Crystal	Symmetry	Theory	Pressure coefficient dν/dP of the highest optical mode at Γ [cm⁻¹ per GPa]	Mode Grüneisen parameter of the highest-frequency zone-center phonon	dω/dP of the highest Raman-active mode [cm⁻¹ per GPa]	Minimum Grüneisen parameter of zone-center modes above 50 cm⁻¹	Bulk modulus under hydrostatic pressure [GPa]	Frequency of the highest optical mode at q = 0 neglecting LO–TO splitting [cm-1]
Ge1 Sc2 Te4	C2/m, #12	DFT-r2SCAN	6.13	0.92	5.66	0.68	36	243
murdochite-type Ni6MnO8	Fm-3m	r²SCAN+U	1.54	0.48	1.54	0.47	185	598